Simulation summary

| formula | space group | case | method | remark | result |
|---|---|---|---|---|---|
| β-Ga2O3 | C2/m, monoclinic | Sn–C defect pair (Sn(Ga)–C(O)), in its lowest form at each charge | DD-r²SCAN | not checked against measurements | lowest principal value of the elastic dipole (positive if it expands the crystal) (charge -1, Fermi level at the valence band top) 17.2 eV; middle principal value of the elastic dipole (positive if it expands the crystal) (charge -1, Fermi level at the valence band top) 20.2 eV; highest principal value of the elastic dipole (positive if it expands the crystal) (charge -1, Fermi level at the valence band top) 21.8 eV |
| bare (110) surface of RuO2 | - | ordered monolayer of the thiol C4H10S (R-SH → RS* + H*, R = butyl, H* on a surface anion), 3.4 molecules per nm², 2 per cell | BEEF-vdW on rev-vdW-DF2 geometries | not checked against measurements; r2SCAN+rVV10's magnetism here may be an artefact; without spin, though the layer may be magnetic | reaction energy per molecule (from the uncoated surface and the gas, negative if favourable) -1.80 eV |
| the reaction Ir(hfac)(CO)2(g) + 4 H2O(g) → Ir(s) + CF3CHO(g) + 2 CO2(g) + 3 CO(g) + 5/2 H2(g) + 3 HF(g) | - | hfac: hexafluoroacetylacetonate | CCSD(T) with measured sublimation enthalpies | - | reaction enthalpy at 298 K 1.61 eV |
| CH3NCH2CH(CH3)O on the (101) face of Al/Cu-terminated θ-CuAl2 | - | - | rev-vdW-DF2 | - | shortest bond from adsorbate N to surface Al 1.90 Å; shortest bond from adsorbate N to surface Cu 2.15 Å; shortest bond from adsorbate O to surface Al 1.90 Å; longest C-N bond length within the adsorbate 1.48 Å; longest C-C bond length within the adsorbate 1.55 Å; C-O bond length within the adsorbate 1.46 Å |
| OH-terminated α-cristobalite SiO2(101) with 4.9 OH nm⁻² as single silanols | - | reaction Ga-O-H* + ZrCl4 → Ga-O-ZrCl3* + HCl (next cycle's ligand exchange; following O-H* + GaMe3 → O-GaMe2* + CH4 and then O-GaMe2* + H2O → O-GaMe(OH)* + CH4 and then O-GaMe(OH)* + H2O → O-Ga(OH)2* + CH4; the grafted Ga is bonded to one O and one OH of the surface), 1.63 nm² cell | r²SCAN+rVV10 | the starting surface has a lower form | highest occupied level of the slab (after the step, with any gaseous product gone, relative to vacuum) -7.99 eV; lowest unoccupied level of the slab (after the step, with any gaseous product gone, relative to vacuum) -3.05 eV; change in the cell's outward dipole (after the step, with any gaseous product gone, from the surface before the step) -0.80 e Å |
| HfZrO4 | Pc, monoclinic | Ta–Mg defect pair (Ta(Hf)–Mg(Hf)), polar orthorhombic phase, Hf and Zr in alternate (001) planes, charge -2, spin 1/2, about C1 symmetry, nucleus: Mg with 6 O at 2.07 to 2.30 Å, part of the defect, 3.59 Å from the atom with the most spin | r²SCAN on HSE06 geometries | - | net spin on the atom (in its Voronoi cell) 0.000 electrons |
| O diffusion along the coincidence interface between Ir (111) and the (0001) face of β-Si3N4 | - | matched at 25:3 surface cells, rotated by 30°, Si3N4 strained by 3.2% and 3.2% | r²SCAN | this method missed its lab check; an idealized interface | energy of the substitutional O above the most stable state of O there 0.00 eV |
| the reaction SiH3N(CH3)2* → N(CH3)2* + SiH3* on Ni/Si-terminated NiSi(111) precovered with 1.7 CH2CHCH2 per nm² | - | 1.16 nm² cell | harmonic transition-state theory on optB88-vdW//rev-vdW-DF2 | the same calculation in rev-vdW-DF2 missed its lab check on clean surfaces' barriers; an adsorbed state may be short-lived; may be too fast, as any rise to the separated fragments isn't counted | log10 of the forward rate constant in s⁻¹ (200 °C) 11.7; log10 of the forward rate constant in s⁻¹ (300 °C) 11.9; log10 of the forward rate constant in s⁻¹ (400 °C) 12.1 |
| adsorbed Sn6 cluster on the basal plane of monolayer 1T-PtSe2 | - | unreacted with the surface | r²SCAN+rVV10 | this method missed its lab check | energy of the heaped or upright form less the flat-lying form -0.90 eV |
| 0°-twist heterobilayer with CdCl2 above GaSe shifted laterally from AbbA BcA to AbbA CaB stacking | - | sites lettered from the bottom, anions in capitals, strained to a common lattice | optB86b-vdW | not checked against measurements | lattice constant 3.787 Å; change in the electrostatic potential step (vacuum above minus below) 4.5 mV; switchable 2D polarization (half the magnitude of the change in the vertical dipole per area) 0.020 pC/m |
| abstraction SiH2I2(g) + GeH3(g) → SiH2I(g) + GeH3I(g) | - | - | ωB97M-V//ωB97X-D3(BJ) | - | Eckart tunneling factor at the highest transition state (100 °C) 1; Eckart tunneling factor at the highest transition state (200 °C) 1; Eckart tunneling factor at the highest transition state (300 °C) 1; Eckart tunneling factor at the highest transition state (400 °C) 1 |
| cubic TiC | Fm-3m, cubic | Os diffusing by the vacancy mechanism, on C's site, paired with a vacancy of C | r²SCAN | not checked against measurements | solute-vacancy binding energy (positive if they attract) 0.82 eV |
| gaseous ethane (C2H6) | - | C atom (bonded to 3 H and C; one of 2 alike), isolated molecule | CCSD(T) with a fixed core hole on r²SCAN+rVV10 geometries | - | core-level C 1s binding-energy shift (relative to C bonded to 4 H in gaseous CH4) -0.14 eV |
| hcp Ru (11-23)[1-100] symmetric tilt grain boundary containing Cl | - | one solute atom per 0.83 nm² | RPBE | the same calculation in r2SCAN missed its lab check | segregation energy from a substitutional site in bulk Ru (negative if bound) (most stable site) -2.00 eV |
| amorphous multicomponent oxide with In, Ga and Zn cations in a mole ratio of 1:1:2 | - | In atom (with a share of the trapped electrons; neighbours O at 2.15, 2.15, 2.22 and 2.31 Å; H at 2.37 Å; nearest metal Ga at 2.74 Å; 2.03 Å from the defect) at an O vacancy holding one H (charge -1; as H on metal; the missing O was bonded to 1 In, 1 Ga and 2 Zn; nearest metals In at 2.0 Å, Zn at 2.0 Å, Zn at 2.1 Å, Ga at 2.2 Å and Zn at 3.4 Å) | LAK ΔSCF on r²SCAN geometries | not checked against measurements; a learned potential made the glass; metals trap two of the electrons, and in HSE06 such forms are almost never as stable as charge +1; without the cell's charged background, about 0.2 eV higher per unit of positive charge | core-level In 3d binding-energy shift (relative to its element's mean in the defect-free film) -0.24 eV |
| ferroelectric orthorhombic HfO2 | - | W substitutional on Hf, charge 0, spin 1, about C1 symmetry, nucleus: W with 7 O at 2.04 to 2.25 Å, part of the defect and with the most spin | HSE | transition-metal guests' couplings missed their lab check; the electron may be partly the host's own; the orbital term is left out, and may be large; the isotropic part lacks core polarization; in a test radical the isotropic part was over 25% off the all-electron value | axial ¹⁸³W hyperfine coupling b (A∥ = a + 2b) 9.01 MHz |